First-principles data

With HSE06-D3//r²SCAN+rVV10, we obtain for HF adsorbed on bare wurtzite ZnO(10-10) (coverage 0.75 per nm², reacted: split into F (on Zn) and H (on O), 1 F-H bond opened) (remark: not checked against measurements) a reactive adsorption energy from the gas (negative if exothermic) of -1.42 eV. With PBE0-D3(BJ)/SMD//B3LYP-D4 with 12 explicit outer waters, we obtain for [Pt(H2O)4]²⁺ + C2H3O2⁻ = [Pt(C2H3O2)(H2O)3]⁺ + H2O (aqueous) (ligand, in any protonation state: acetate) (remark: the same calculation in ωB97M-V/SMD missed its lab check; the method's mean absolute error on like measurements is 2.2 log units) a log10 of the binding constant at 25 °C of 5.5.